tetragonal PdMn₂F₆ [P4₂/mnm, tetragonal]; r²SCAN+U; ΔEf: -2.44 eV/atom
orthorhombic RhCoLi₂O₄ [Imma, orthorhombic]; r²SCAN+U; ΔEf: -1.59 eV/atom
orthorhombic ZnOs₂La₂ [Immm, orthorhombic]; r2SCAN; ΔEf: -0.18 eV/atom
tetragonal TaON (tantalum oxynitride) [P4/nmm, tetragonal]; r2SCAN; ΔEf: -1.90 eV/atom
SmS2 [P21/c]; r²SCAN+rVV10; ΔEf: -2.07 eV/atom
BaVF6 [P-1]; r²SCAN+U; ΔEf: -3.56 eV/atom
monoclinic Pb₃S₂I₂ [C2/m, monoclinic]; HSEsol; ΔEf: -0.61 eV/atom
WC-type tantalum nitride, spin polarisation off; r2SCAN; ΔEf: -1.34 eV/atom [measured: TaN (hexagonal): formation enthalpy -251 kJ/mol, or -1.3 eV/atom (298 K)]
Li2EuBe2Si2 [R-3m]; r²SCAN+rVV10; ΔEf: -0.33 eV/atom
hexagonal GaNiZr [P6̄2m, hexagonal]; r2SCAN; ΔEf: -0.69 eV/atom
orthorhombic thallium pertechnetate [Pnma, orthorhombic]; r2SCAN; ΔEf: -1.45 eV/atom
YLiRb₂Br₆ elpasolite; r²SCAN+rVV10; ΔEf: -2.03 eV/atom
tetragonal GaY₄Sb [I4mm, tetragonal]; r2SCAN; ΔEf: -0.72 eV/atom
orthorhombic La(CO₃)(OH) (lanthanum hydroxycarbonate) [Imm2, orthorhombic]; r²SCAN+rVV10; ΔEf: -2.29 eV/atom
triclinic Al₇CrO₁₄H₄ [P1, triclinic]; r²SCAN+U; ΔEf: -2.75 eV/atom
LiTmAg3Al [R3m]; r2SCAN; ΔEf: -0.26 eV/atom
orthorhombic PH₂Cl [Cmc2₁, orthorhombic]; r²SCAN+D4; ΔEf: -0.27 eV/atom
triclinic Ni₃Mo₂O₁₁Se [P1̄, triclinic]; r²SCAN+U; ΔEf: -1.55 eV/atom
TeClF5 [P-1]; r²SCAN+D4; ΔEf: -1.93 eV/atom
rhombohedral CrFe₃O₆ [R32, rhombohedral]; r²SCAN+U; ΔEf: -1.86 eV/atom
rhombohedral AlCrB₂O₆ [R3̄, rhombohedral]; r²SCAN+U; ΔEf: -2.80 eV/atom
hexagonal PtThAs [P6₃/mmc, hexagonal]; PBE; ΔEf: -1.19 eV/atom
monoclinic ScHoO₂Cl₂ [P2₁/c, monoclinic]; r²SCAN+rVV10; ΔEf: -3.42 eV/atom
weissbergite (thallium antimony sulfide); r²SCAN+rVV10; ΔEf: -0.42 eV/atom
tetragonal Sc₂GdGe₂ [I4/mmm, tetragonal]; r2SCAN; ΔEf: -0.77 eV/atom
tetragonal MoRb₃OCl₄ [P4/mmm, tetragonal]; r²SCAN+rVV10; ΔEf: -1.90 eV/atom
tetragonal BiBaFrO₄ [I4mm, tetragonal]; r2SCAN; ΔEf: -1.73 eV/atom
orthorhombic MoBa₂F₆ [Cmce, orthorhombic]; r²SCAN+U; ΔEf: -3.56 eV/atom
beta-stannous fluoride; r²SCAN+rVV10; ΔEf: -2.43 eV/atom [measured: SnF2 (C2/c): formation enthalpy -648.5 kJ/mol (298.15 K)]
NaMnSiO4 [Pnma]; r²SCAN+U+rVV10; ΔEf: -2.50 eV/atom
trigonal Ga₂Mg₂S₅ [P3̄m1, trigonal]; vdW-DF3-opt2; ΔEf: -1.09 eV/atom
LaMgAuSb2 [P3m1]; PBE0; ΔEf: -0.86 eV/atom